* gittinsite (CaZrSi₂O₇), bismuth-for-silicon substitution (Bi_Si), 1 in every 6 substituted: DFT (PBEsol) net spin moment of the cell 1 μB, largest spin moment on one atom 0.240 μB
* SrCa₂WN₄ (Pmn2₁, orthorhombic), neutral nitrogen vacancy (V_N) (site 1 of 3), cell size N_atoms = 32: DFT-LDA net spin moment of the cell 1 μB, largest spin moment on one atom 0.105 μB
* Rb₂NaMnF₆ (I4/mmm, tetragonal), cobalt-for-manganese substitution (Co_Mn), 1 in every 4 substituted: r²SCAN+rVV10 (remark: doubtful: the moment doesn't fit the electron count, so bands are partly filled on this k-mesh) net spin moment of the cell 15.19 μB, largest spin moment on one atom 3.342 μB
* Ga₃Al₂P₂As₃ (Cm, monoclinic), neutral aluminum on the arsenic site (Al_As) (next to 3 Al and 1 Ga), cell size N_atoms = 30: DFT (PBEsol) (remark: doubtful: the moment doesn't fit the electron count, so bands are partly filled on this k-mesh) net spin moment of the cell 0.740 μB, largest spin moment on one atom 0.099 μB
* GaAl₇P₈ (P4̄2m, tetragonal), neutral aluminum vacancy (V_Al) (site 2 of 4), cell size N_atoms = 64: r²SCAN+D4 net spin moment of the cell 3 μB, largest spin moment on one atom 0.370 μB
* hexagonal perovskite Ba₅Ta₄O₁₅, iridium-for-tantalum substitution (Ir_Ta) (3-fold site), 1 in every 4 substituted: MVS net spin moment of the cell 2 μB, largest spin moment on one atom 1.023 μB
* palmierite-type Sr₃V₂O₈, magnesium-for-vanadium substitution (Mg_V), 1 in every 4 substituted: r²SCAN+rVV10 net spin moment of the cell 3 μB, largest spin moment on one atom 0.740 μB
* Li₂B₂S₅ (Cmcm, orthorhombic), bismuth-for-sulfur substitution (Bi_S) (site 1 of 3), 1 in every 30 substituted: r²SCAN+D4 net spin moment of the cell 1 μB, largest spin moment on one atom 0.172 μB
* BaSrAg₂Sb₂ (P3̄m1, trigonal), neutral antimony vacancy (V_Sb), cell size N_atoms = 24: DFT (PBEsol) (remark: doubtful: the moment doesn't fit the electron count, so bands are partly filled on this k-mesh) net spin moment of the cell 0.552 μB, largest spin moment on one atom 0.023 μB
* YCuO3 (Pnma), Hf substituting for Y, 1 in 8: GAM (remark: doubtful) net spin moment of the cell 0.252 μB, largest spin moment on one atom 0.017 μB
* SnS₂ (I4₁/amd, tetragonal), rhodium-for-tin substitution (Rh_Sn), 1 in every 8 substituted: vdW-DF-C09 (remark: doubtful) net spin moment of the cell 0.002 μB, largest spin moment on one atom 0.001 μB
* Zn₂₅Fe₂Se₂₇ (I4̄m2, tetragonal), mid pair: DFT (PBEsol) net spin moment of the cell 8 μB, largest spin moment on one atom 3.187 μB
* Ge₂OF₄ (Cc, monoclinic), neutral fluorine vacancy (V_F) (site 4 of 4), cell size N_atoms = 28: r2SCAN meta-GGA (remark: doubtful) net spin moment of the cell 0.500 μB
* ilmenite-type MgGeO₃ (R3̄, rhombohedral), phosphorus-for-oxygen substitution (P_O), 1 in every 24 substituted: DFT (PBEsol) net spin moment of the cell 1 μB, largest spin moment on one atom 0.390 μB
* ilmenite-type ZnSnO₃, gold-for-tin substitution (Au_Sn), 1 in every 8 substituted: r2SCAN meta-GGA net spin moment of the cell 1 μB, largest spin moment on one atom 0.353 μB
* LiSrCrF₆ (P312, trigonal), neutral interstitial hydrogen (Hᵢ), cell size N_atoms = 27: LAK net spin moment of the cell 10 μB, largest spin moment on one atom 3.668 μB
* CrSbSe₃ (Pnma, orthorhombic), tin-for-antimony substitution (Sn_Sb), 1 in every 8 substituted: DFT (PBEsol) net spin moment of the cell 23 μB, largest spin moment on one atom 2.848 μB
* V2Pt9Ag (P4/mmm), Ir substituting for Pt (site 1 of 4), 1 in 18: r2SCAN meta-GGA (remark: doubtful) net spin moment of the cell 4.198 μB
* ZnTe (P3̄m1, trigonal), neutral zinc self-interstitial (Znᵢ), cell size N_atoms = 36: r²SCAN+D4 (remark: doubtful) net spin moment of the cell 0.239 μB, largest spin moment on one atom 0.030 μB
* Ag₂ZnSiTe₄ (I4̄, tetragonal), antimony-for-silicon substitution (Sb_Si), Sb doping level: 12.5%: DFT (PBEsol) (remark: doubtful) net spin moment of the cell 0.235 μB, largest spin moment on one atom 0.023 μB
* BaGaBO3F2 (P63/m), Cd substituting for Ga, 1 in 6: r²SCAN+D3(BJ) net spin moment of the cell 1 μB, largest spin moment on one atom 0.155 μB
* wurtzite MgSe (P63mc), Ag substituting for Mg, 1 in 24: DFT (PBEsol) net spin moment of the cell 1 μB, largest spin moment on one atom 0.237 μB
* NiTa2O6 (P42/mnm), Si substituting for Ni, 1 in 4: r2SCAN meta-GGA net spin moment of the cell 4 μB, largest spin moment on one atom 1.563 μB
* TlCuMnSe₂ (I4̄m2, tetragonal), neutral selenium vacancy (V_Se), cell size N_atoms = 25: optB88-vdW (remark: not the ground state; doubtful: the moment doesn't fit the electron count, so bands are partly filled on this k-mesh) net spin moment of the cell 24.1 μB, largest spin moment on one atom 4.265 μB